Simulation summary

Task: estimate the r2SCAN+rVV10 result for the etch step (*Si)2(*SiCl)Si• + FNO(g) → (*Si)2(*SiCl)SiF + NO(g) (the dangling bond taking F from FNO) on Si(100)(2×1) with two Cl atoms per dimer (one on each Si) (1.18 nm² cell).
Answer: post-reaction outward dipole of the simulation cell minus that of the pre-reaction surface (any gas-phase product excluded) -0.07 e Å